TASK predicts that near-interface V_O, SiO2 on the polar faces of Al0.25Ga0.75N (5.6 Å into the a-SiO2 layer from interface 1 with the (0001) metal face of Al0.25Ga0.75N, bonded to 2 Si) (remark: one site in one model; not converged with the cell's size; the same calculation in HSE06 missed its lab check) has an E(+2/+1) − E_V, with E_V of Al0.25Ga0.75N of 2.21 eV and an E(+1/0) − E_V, with E_V of Al0.25Ga0.75N of 2.68 eV.
HISS predicts that missing O atom near the interface of an Al2O3 film on Al0.25Ga0.75N(0001) (in a-Al2O3, 0.8 Å from interface 1 with the Ga face (0001) of Al0.25Ga0.75N, bonded to 2 Al and 1 Ga) (remark: one site in one model; a metastable level in HSE06; the same calculation in HSE06 missed its lab check) has an E(+1/0) − E_V, with E_V of Al0.25Ga0.75N of 2.56 eV.